Task: estimate the r²SCAN + a Boltzmann size-effect model result for CrB-type yttrium monosilicide [#63] (single-crystalline, (011) top surface, I ∥ [100], specularity parameter p = 0 at all surfaces) (remark: not checked against measurements; its bulk resistivity comes from a calculation that missed its lab check).
Answer: ρ(295 K) of a square wire, w = h = 5 nm 225 uOhm cm, ρ(295 K) of a square wire, w = h = 10 nm 147 uOhm cm and ρ(295 K) of a square wire, w = h = 20 nm 109 uOhm cm

Q: What does rev-vdW-DF2//r²SCAN+rVV10 give for the reaction O-H* + Ru(tmm)(CO)3 → O-Ru(CO)3(tmm·H)* (Ru(tmm)(CO)3 = tricarbonyl(trimethylenemethane)ruthenium) at a full inhibitor layer of bis(dimethylamino)dimethylsilane (bound by SiMe2(NMe2)2 + H* → SiC4H12N* + C2H7N; 1.8 per nm²), less one molecule per cell, on OH-terminated amorphous Al2O3 (7.2 OH nm⁻²) (in-plane cell area 1.11 nm²) (remark: not checked against measurements; one patch of a glass that a learned potential made; the slab has a lower form)?
A: The adsorbed-product state energy with respect to the isolated reactants is 0.09 eV.

Q: What does transition-state theory on rev-vdW-DF2//r²SCAN+rVV10 give for the reaction C4H11OSi* + H2 → SiMe3(OMe) + H* at a full inhibitor layer of methoxytrimethylsilane (bound by SiMe3(OMe) → SiC4H11O* + ½ H2; 2.6 per nm²) on Mo (110), bare (in-plane cell area 1.54 nm², pressure of the gas 10 Pa) (remark: r2SCAN+rVV10 missed its lab check on layers' densities and losses; a barrierless path may exist; a higher saddle may lie on the way; a lower path may exist; the adsorbed molecule has a nearly broken bond; the saddle covers only part of the step)?
A: The common logarithm of the net per-site reaction rate in s⁻¹ at 150 °C, competition from other reactions ignored is -6.2, the common logarithm of the net per-site reaction rate in s⁻¹ at 250 °C, competition from other reactions ignored is -2.4, the common logarithm of the net per-site reaction rate in s⁻¹ at 350 °C, competition from other reactions ignored is 0.1 and the common logarithm of the net per-site reaction rate in s⁻¹ at 450 °C, competition from other reactions ignored is 1.1.

Task: estimate the r²SCAN+rVV10//rev-vdW-DF2 result for adsorbed F atom on Co(0001) (remark: the same calculation in rev-vdW-DF2 missed its lab check).
Answer: adsorption energy (negative values indicate binding) -4.57 eV and reaction energy of formation from gaseous HF and gaseous H2 -0.90 eV

Task: estimate the rev-vdW-DF2 result for adsorbed BHF2 on Ir(211) (remark: this method missed its lab check on binding energies; some starts fell apart, so it may be short-lived).
Answer: harmonic-oscillator adsorption free energy at 10 Pa, 200 °C 0.82 eV, harmonic-oscillator adsorption free energy at 10 Pa, 300 °C 1.02 eV and harmonic-oscillator adsorption free energy at 10 Pa, 400 °C 1.22 eV

Task: estimate the r²SCAN with semicore states result for an O atom (bonded to 4 In at 2.08 to 2.53 Å) in amorphous In-Ga-Zn-O (In:Ga:Zn = 5:1:3) (pristine, quenched model 2) (remark: such values missed their lab check; a learned potential made the glass; the sign means little, as η is near 1).
Answer: ¹⁷O NMR quadrupolar coupling parameter C_Q 2.85 MHz

Task: estimate the transition-state theory on HSE06-D3(BJ)//r²SCAN+rVV10 result for the reaction Si2H6(g) → SiH3* + SiH3* (dissociative adsorption) at two neighbouring top atoms (bare Si and bare Si) on H/Si(111) surface, H-covered everywhere but the reaction site (in-plane supercell area 1.15 nm²) (remark: r2SCAN+rVV10 missed its lab check on barriers).
Answer: log10 of the reaction rate per free site in s⁻¹ from the gas at 1 Torr and 400 °C 1.5, log10 of the reaction rate per free site in s⁻¹ from the gas at 1 Torr and 600 °C 1.8, log10 of the reaction rate per free site in s⁻¹ from the gas at 1 Torr and 800 °C 2.1, log10 of the reaction rate per free site in s⁻¹ from the gas at 1 Torr and 1000 °C 2.3, log10 of the rate coefficient in s⁻¹ for crossing the barrier out of the adsorbed state at 400 °C 7.5 and log10 of the rate coefficient in s⁻¹ for crossing the barrier out of the adsorbed state at 600 °C 8.5

Task: estimate the scalar-relativistic Hartree-Fock result for a pair of neutral Zn and Sn atoms in vacuum (lowest state found, referenced to the free atoms) (remark: not checked against measurements).
Answer: pair potential V(r) at r = 2.2 Å 0.906 eV and pair potential V(r) at r = 2.4 Å 0.170 eV

Q: What does PBE0-D3(BJ)//ωB97X-D3(BJ) give for dissociative electron ionisation of an isolated SnCl(OH)3 molecule into SnCl(OH)2⁺, neutral OH and 2 outgoing electrons (remark: not checked against measurements)?
A: The thermodynamic threshold (T = 0 K) is 11.83 eV.

Q: What does PBE0-D3(BJ)//ωB97X-D3(BJ) give for the gas-phase dissociation Ge(OH) → Ge + OH (remark: not checked against measurements; an atom's spin-orbit lowering may be too small)?
A: The ΔE_diss(0 K) is 4.14 eV.

Task: estimate the HSE06 result for N migration by the vacancy mechanism in hexagonal La2O3 [P-3m1] (path: the lowest for long-range travel within one plane, on O's site, paired with a vacancy of O, charge -1) (remark: not checked against measurements).
Answer: diffusion energy barrier 1.89 eV

Q: What does LAK on r²SCAN geometries give for a Zn atom (bonded to 4 O; 3.40 Å from the defect) at interstitial H (charge -1; as H on metal; nearest metals Zn at 1.7 Å, In at 2.0 Å, Zn at 2.4 Å, Zn at 3.1 Å and Ga at 3.3 Å) in amorphous In-Ga-Zn-O (In:Ga:Zn = 1:1:4) (remark: such values missed their lab check; a learned potential made the glass; usually not the lowest form at this charge)?
A: The ⁶⁷Zn C_Q is 33.8 MHz.